compound & space group & theory & magnetic moment [μB per atom] \\
\hline
tetragonal Fe$_{2}$Co$_{3}$ & I4/mmm & r²SCAN & 2.27 \\